Calculated properties

Q: What does DFT (PBEsol) give for MgMo3N4 (30-31) [P63mc, no. 186]?
A: The surface energy is 2.26 J/m2.

Q: What does r2SCAN+D4 give for GaSiSe [P63mc, no. 186]?
A: The barrier to sliding is 1.17 meV/Å².

Task: estimate the DFT (r2SCAN) result for Th3Ni3Sb4 [I-43d].
Answer: shear modulus 69 GPa and Young's modulus 171 GPa

Q: What does DFT (r2SCAN) give for ZnBeSi2N4 (11-1) [Pc, no. 7] (remark: may be polar)?
A: The surface energy is 2.36 J/m2.

Task: estimate the DFT (r2SCAN) result for a neutral vacant O site in Cu4Mo5O17 [P-1, no. 2] (at the O-rich extreme).
Answer: formation energy 3.66 eV

Task: estimate the the study of doping limits (r2SCAN+rVV10, against HSE06's band edges) result for MoSeS [Pmma, no. 51].
Answer: n-type doping limit below the conduction-band bottom -1.12 eV

Q: What does DFT (r2SCAN) give for Ni4Sn3 [Pm]?
A: The density is 9.02 g/cm³, the energy above competing phases is 7 meV/atom, the cohesive energy is 4.27 eV/atom and the states at Fermi level is 0.55 per eV per atom.

Task: estimate the DFT (r2SCAN) result for LaRu2ZnP (112) [P4/nmm, no. 129].
Answer: surface energy 1.43 J/m2

In the lab, AlP (F-43m) shows a band gap of 2.45 eV (300 K).
Task: estimate the DD-r2SCANH result for wurtzite AlP [P63mc, no. 186].
Answer: computed band gap 2.97 eV

Q: What does DFT (r2SCAN) give for Co3ZnC [Pm-3m, no. 221]?
A: The volume is 10.3 Å³/atom.

Q: What does DFT (r2SCAN) give for Ti3SiN2 [P63/mmc, no. 194]?
A: The net magnetic moment is 0.00 μB/atom.

Q: What does DFT (r2SCAN) give for YPd (150) [Cmcm, no. 63]?
A: The surface energy is 1.26 J/m2.